| Compound | Space group | System | Theory | Remark | Result |
|---|---|---|---|---|---|
| hydroxylated monoclinic HfO2(-111), with 2.3 terminal OH and 2.3 bridging OH per nm² | - | band of the O-H stretch of OH bonded to two Hf (2 modes per cell) at the reacting site before the step O-H* + RuCp2 → O-Ru(C5H5)* + CpH, 1.3 nm² cell | DFT-PBEsol | not checked against measurements; rough, from few k-points | IR band intensity per simulation cell (sum over both field directions parallel to the surface) 59 km/mol |
| cubic boron nitride | F-43m, #216 | nitrogen-site oxygen paired with nitrogen-site carbon, charge +1, spin 1/2, about C1 symmetry, nucleus: N with 4 B at 1.56 to 1.59 Å, 2.5 Å from the atom with the most spin | hybrid DFT (HSE06) | - | ¹⁴N Fermi contact hyperfine constant 7.60 MHz; dipolar hyperfine coupling T of ¹⁴N (A∥ = A_iso + 2T) 4.01 MHz; ¹⁴N quadrupole coupling constant e²qQ/h 0.49 MHz; asymmetry parameter η 0.23; atomic spin population (Voronoi partitioning) 0.063 electrons; Ns↑ − Ns↓ in the atom's PAW sphere 0.004 electrons |